{"compound": "gas-phase dissociative electron attachment e⁻ + Rh(OMe)2 → Rh(OMe)⁻ + OCH3", "method": "CCSD(T)//ωB97X-D3(BJ)", "remark": "not checked against measurements; a ground state's spin is unsure", "Eth (thermochemical, 0 K) [eV]": 2.18}
{"compound": "gas-phase dissociative electron attachment e⁻ + MoO2(OEt) → MoO2⁻ + OEt", "method": "ωB97M-V//ωB97X-D3(BJ)", "remark": "not checked against measurements; a structure keeps a stray imaginary mode", "Eth (thermochemical, 0 K) [eV]": 2.30}
{"compound": "gas-phase ion-pair formation e⁻ + PH2(NHMe) → PH(NHMe)⁺ + H⁻ + e⁻", "method": "PBE0-D3(BJ)//ωB97X-D3(BJ)", "remark": "not checked against measurements", "Eth (thermochemical, 0 K) [eV]": 9.56}
{"compound": "gas-phase dissociative ionization e⁻ + MoO2(OiPr) → MoO2 + OiPr⁺ (rearranged) + 2 e⁻", "method": "ωB97M-V//ωB97X-D3(BJ)", "remark": "not checked against measurements", "Eth (thermochemical, 0 K) [eV]": 10.07}